Simulation summary

| formula | case | method | remark | change in the cell's dipole moment on adsorption (positive if its positive end points outward) [e Å] | zero-point correction to the adsorption energy [eV] | harmonic entropy of adsorption (250 °C, 1 bar) [J/(mol K)] |
|---|---|---|---|---|---|---|
| amorphous SiO₂ surface with an OH density of 4.1 nm⁻² | tetrakis(dimethylamido)molybdenum adsorbed, 1.45 nm² cell | r²SCAN+rVV10 | one patch of a glass that a learned potential made; the slab has a lower form | 0.68 | 0.06 | -224 |
| amorphous Si3N4 with 4.3 NH2 and 4.3 NH per nm² | ethanol adsorbed, 1.16 nm² cell | r²SCAN+rVV10 | one patch of a glass that a learned potential made; the slab has a lower form | -0.11 | 0.06 | -158 |